According to DFT-r2SCAN, IrSi3As2 (space group P1) (at 300 K) has a lattice heat conductivity of 18 W/m-K, a κL (isotopically pure) of 18 W/m-K, a lattice thermal conductivity of a polycrystal with 100 nm grains of 7.3 W/m-K, a lattice heat diffusivity of 8.9 mm²/s, an isochoric heat capacity per unit volume of 1.98 MJ/(m³ K) and a heat-capacity-weighted anharmonic linewidth (% of frequency) of 0.42. According to DFT-r2SCAN, Ag2HfF6 (space group P-62m) (at 300 K) has a lattice thermal conductivity along the a axis of 1.1 W/m-K, a lattice thermal conductivity κl in the b direction of 1.1 W/m-K and a lattice part of the thermal conductivity along c of 3.1 W/m-K. At the DFT-r2SCAN level, AuSc3O6 (space group P-1) (at 300 K) shows a lattice thermal conductivity along the a axis of 9.1 W/m-K, a lattice thermal conductivity κl in the b direction of 8.0 W/m-K and a lattice part of the thermal conductivity along c of 5.8 W/m-K. According to DFT-r2SCAN, Cr5 S8 Zn1 (space group I-4m2, tetragonal) (temp. 600 K) has a lattice thermal conductivity along the a axis of 5.8 W/m-K, a lattice thermal conductivity κl in the b direction of 5.8 W/m-K and a lattice part of the thermal conductivity along c of 5.4 W/m-K.